Calculated properties

HSE06 run on PtS₂ (Fd3̄m) finished: theoretical direct band gap = 2.22 eV
HSEsol run on BaAl₂Te₄ (P4/nbm) finished: theoretical direct band gap = 2.23 eV, theoretical band gap with SOC = 1.96 eV, volumetric mass density = 4.87 g cm⁻³, energy above the convex hull of competing phases = -77 meV/atom